4H-silicon carbide, substitutional boron on the silicon site (B_Si), 4H polytype, charge 0, spin 1/2, on the hexagonal site of Si, about Cs symmetry, nucleus: C with 4 Si at 1.89 Å, 2.96 Å from the atom with the most spin, mean of 2 alike / DD-PBE0 on HSE06 geometries / isotropic HFCC for ¹³C 11.2 MHz / b(¹³C) (where A∥ = a + 2b) 5.59 MHz / Voronoi spin population of the atom 0.050 electrons